Calculated properties

Calculations on KGdP₄O₁₂ (C2/c) with r²SCAN yield a vibrational free energy (50 K) of 94 meV/atom, a vibrational free energy (100 K) of 92 meV/atom, a vibrational free energy (200 K) of 83 meV/atom, a vibrational free energy (298 K) of 68 meV/atom, a vibrational free energy (600 K) of -9 meV/atom and a vibrational free energy (1000 K) of -163 meV/atom.
With r2SCAN+rVV10, we obtain for BaBi₂O₄ (C2/m) a vibrational free energy (50 K) of 46 meV/atom, a vibrational free energy (100 K) of 42 meV/atom, a vibrational free energy (200 K) of 24 meV/atom, a vibrational free energy (298 K) of -2 meV/atom, a vibrational free energy (600 K) of -124 meV/atom and a vibrational free energy (1000 K) of -342 meV/atom.
Calculations on CrSbSe₃ (Pnma) with r2SCAN+rVV10 yield a vibrational free energy (50 K) of 28 meV/atom, a vibrational free energy (100 K) of 23 meV/atom, a vibrational free energy (200 K) of 2 meV/atom, a vibrational free energy (298 K) of -31 meV/atom, a vibrational free energy (600 K) of -174 meV/atom and a vibrational free energy (1000 K) of -423 meV/atom.
With r²SCAN, we obtain for ZnGaAlSe₄ (I4̄) a vibrational free energy (50 K) of 32 meV/atom, a vibrational free energy (100 K) of 28 meV/atom, a vibrational free energy (200 K) of 9 meV/atom, a vibrational free energy (298 K) of -22 meV/atom, a vibrational free energy (600 K) of -157 meV/atom and a vibrational free energy (1000 K) of -395 meV/atom.
Calculations on Ba₃SnTeS₄ (Cmcm) with r2SCAN+rVV10 yield a vibrational free energy (50 K) of 24 meV/atom, a vibrational free energy (100 K) of 17 meV/atom, a vibrational free energy (200 K) of -10 meV/atom, a vibrational free energy (298 K) of -48 meV/atom, a vibrational free energy (600 K) of -209 meV/atom and a vibrational free energy (1000 K) of -482 meV/atom.
Calculations on TlMnAs₃S₆ (P31c) with r²SCAN yield a vibrational free energy (50 K) of 32 meV/atom, a vibrational free energy (100 K) of 27 meV/atom, a vibrational free energy (200 K) of 5 meV/atom, a vibrational free energy (298 K) of -27 meV/atom, a vibrational free energy (600 K) of -168 meV/atom and a vibrational free energy (1000 K) of -414 meV/atom.
Calculations on C12H12N2O6 (P-1) with r2SCAN+rVV10 yield a vibrational free energy (50 K) of 204 meV/atom, a vibrational free energy (100 K) of 203 meV/atom, a vibrational free energy (200 K) of 197 meV/atom, a vibrational free energy (298 K) of 188 meV/atom, a vibrational free energy (600 K) of 140 meV/atom and a vibrational free energy (1000 K) of 41 meV/atom.
With r²SCAN, we obtain for Sr₅NbN₅ (Pbcm) a vibrational free energy (50 K) of 49 meV/atom, a vibrational free energy (100 K) of 46 meV/atom, a vibrational free energy (200 K) of 31 meV/atom, a vibrational free energy (298 K) of 8 meV/atom, a vibrational free energy (600 K) of -103 meV/atom and a vibrational free energy (1000 K) of -308 meV/atom.
With r2SCAN+rVV10, we obtain for tetragonal CsAuBr₃ perovskite (I4/mmm) a vibrational free energy (50 K) of 14 meV/atom, a vibrational free energy (100 K) of 3 meV/atom, a vibrational free energy (200 K) of -34 meV/atom, a vibrational free energy (298 K) of -82 meV/atom, a vibrational free energy (600 K) of -275 meV/atom and a vibrational free energy (1000 K) of -591 meV/atom.
With r2SCAN+rVV10, we obtain for Bi₂WO₄(TeO₃)₂ (C2/c) a vibrational free energy (50 K) of 61 meV/atom, a vibrational free energy (100 K) of 58 meV/atom, a vibrational free energy (200 K) of 46 meV/atom, a vibrational free energy (298 K) of 25 meV/atom, a vibrational free energy (600 K) of -75 meV/atom and a vibrational free energy (1000 K) of -264 meV/atom.
Calculations on LaGa3(BO3)4 (R32) with r²SCAN yield a vibrational free energy (50 K) of 99 meV/atom, a vibrational free energy (100 K) of 98 meV/atom, a vibrational free energy (200 K) of 92 meV/atom, a vibrational free energy (298 K) of 79 meV/atom, a vibrational free energy (600 K) of 11 meV/atom and a vibrational free energy (1000 K) of -129 meV/atom.
With r2SCAN+U, we obtain for MnGeTeO₆ (P3̄1c) a vibrational free energy (50 K) of 75 meV/atom, a vibrational free energy (100 K) of 74 meV/atom, a vibrational free energy (200 K) of 67 meV/atom, a vibrational free energy (298 K) of 53 meV/atom, a vibrational free energy (600 K) of -23 meV/atom and a vibrational free energy (1000 K) of -179 meV/atom.